First-principles data

| compound | space group | theory | result |
|---|---|---|---|
| gold tin phosphide AuSn3P | P21/m | r2SCAN+rVV10 | number of 5d electrons per gold atom in filled states 9.6; DOS-weighted average of E − E_F over occupied Au 5d states -5.02 eV; number of 5s electrons per tin atom in filled states 1.6; DOS-weighted average of E − E_F over occupied Sn 5s states -6.76 eV; number of 5p electrons per tin atom in filled states 2.3; DOS-weighted average of E − E_F over occupied Sn 5p states -3.53 eV |
| strontium lutetium rhodium oxide Sr3LuRhO6 | R-3c | DFT-r2SCAN | number of 5d electrons per lutetium atom in filled states 1.3; centroid of the occupied Lu 5d PDOS (E_VBM = 0) -3.55 eV; number of 4f electrons per lutetium atom in filled states 14; centroid of the occupied Lu 4f PDOS (E_VBM = 0) -2.81 eV; number of 4d electrons per rhodium atom in filled states 7.3; centroid of the occupied Rh 4d PDOS (E_VBM = 0) -2.45 eV |
| MoOF | C2/m | r2SCAN+U+rVV10 | number of 4d electrons per molybdenum atom in filled states 4.0; centroid of the occupied Mo 4d PDOS (E_VBM = 0) -3.27 eV; number of 2p electrons per oxygen atom in filled states 4.9; centroid of the occupied O 2p PDOS (E_VBM = 0) -4.04 eV; number of 2p electrons per fluorine atom in filled states 5.6; centroid of the occupied F 2p PDOS (E_VBM = 0) -6.69 eV |
| thulium manganese germanide TmMnGe | P-62m | DFT-r2SCAN | number of 4p electrons per germanium atom in filled states 3.4; DOS-weighted average of E − E_F over occupied Ge 4p states -3.01 eV |
| rubidium potassium magnesium phosphide RbKMg2P2 | P4mm | r2SCAN+rVV10 | number of 4p electrons per rubidium atom in filled states 6.0; centroid of the occupied Rb 4p PDOS (E_VBM = 0) -11.59 eV; number of 3p electrons per potassium atom in filled states 6.0; centroid of the occupied K 3p PDOS (E_VBM = 0) -14.51 eV; number of 3p electrons per phosphorus atom in filled states 5.0; centroid of the occupied P 3p PDOS (E_VBM = 0) -1.32 eV |
| europium ruthenium germanide EuRuGe | P4/nmm | DFT-r2SCAN | number of 4s electrons per germanium atom in filled states 1.3; DOS-weighted average of E − E_F over occupied Ge 4s states -9.04 eV; number of 4p electrons per germanium atom in filled states 2.7; DOS-weighted average of E − E_F over occupied Ge 4p states -3.06 eV |
| intermetallic BaCaSn2 | Cmcm | DFT-r2SCAN | number of 5p electrons per barium atom in filled states 6.0; DOS-weighted average of E − E_F over occupied Ba 5p states -14.01 eV; number of 5s electrons per tin atom in filled states 1.6; DOS-weighted average of E − E_F over occupied Sn 5s states -7.17 eV; number of 5p electrons per tin atom in filled states 3.6; DOS-weighted average of E − E_F over occupied Sn 5p states -1.91 eV |
| MnCeON | Pmc21 | DFT-r2SCAN | number of 2p electrons per oxygen atom in filled states 4.9; centroid of the occupied O 2p PDOS (E_VBM = 0) -5.52 eV; number of 2p electrons per nitrogen atom in filled states 4.2; centroid of the occupied N 2p PDOS (E_VBM = 0) -3.80 eV |